Computed values

According to HSE06 on r²SCAN+rVV10 geometries, a 6-layer stack of BN in Ab Bc Ab Bc Ca Ab stacking (stacking written from the bottom layer up, anion sites capitalized) (remark: not checked against measurements) has a layer-resolved VBM weight (layer 6, numbered bottom to top) of 0.00 %, a CB edge position (M point) vs. top vacuum level of -0.863 eV, a contribution of layer 1 from the bottom to the conduction band minimum of 0.00 %, a contribution of layer 2 from the bottom to the conduction band minimum of 1 %, a contribution of layer 3 from the bottom to the conduction band minimum of 8 % and a contribution of layer 4 from the bottom to the conduction band minimum of 23 %.